Computed values

With HSE06, we obtain for silver aluminum telluride (No. 166) (same cell size and shape as InAlTe$_2$) a calculated band gap of 0.00 eV. In experiments on unstrained AgAlTe2 (chalcopyrite, I-42d), the band gap is 2.2 eV.

Calculations on PbGe$_3$ (No. 115) (same cell size and shape as SnGe$_3$) with r2SCAN yield a calculated band gap of 0.00 eV.

Calculations on Rb$_6$Au$_4$BrCl (No. 139) with r2SCAN yield a calculated band gap of 1.25 eV.

With N12-SX, we obtain for In$_3$GaP$_3$As (No. 6) (under 4 GPa) a calculated band gap of 1.74 eV.